Simulation summary

Task: estimate the DFT-LDA result for cubic CoAg3 [Pm-3m] (remark: doubtful).
Answer: DOS within ~0.4 eV of EF 1.231 states/eV per atom and electron spin polarization in an energy window around EF -78.27 %